Within r2SCAN+rVV10, the etch step (*Ge)(*Si)(*SiF)SiF + F2(g) → (*Ge)(*SiF)SiF2 + *SiF (F2 breaking the Si-Si back bond; Ge in place of one of the site's Si neighbours) on Si(100)-(2×1), with one F on each dimer atom (1.18 nm² cell) is found to have an outward surface dipole change per cell from before to after the step, with any gas-phase product removed of -0.06 e Å.